Simulation summary

[r2SCAN] Ni₂P₂Th (I4/mmm, #139): volume per atom = 15.4 Å³/atom
[r2SCAN] GaGe₂Ni₄PZr₄ (I4̄2m, #121): volume per atom = 16.5 Å³/atom
[HSE06] Ba₅Cu₇K₇O₁₂ (Cm, #8): volume per atom = 19.9 Å³/atom
[r2SCAN+rVV10] Al₂GaLiN₄Sr (P4₂/m, #84): volume per atom = 11.6 Å³/atom
[r2SCAN+rVV10] CsK2P (Fm-3m): volume per atom = 32.5 Å³/atom
[r2SCAN] Cu₅GePt₂ (Pbam, #55): volume per atom = 12.9 Å³/atom
[r2SCAN+rVV10] Hg2ZrTe2 (R3m): volume per atom = 29.2 Å³/atom
[PBEsol] HfOs₃ReTiZr₂ (P4mm, #99): volume per atom = 16.4 Å³/atom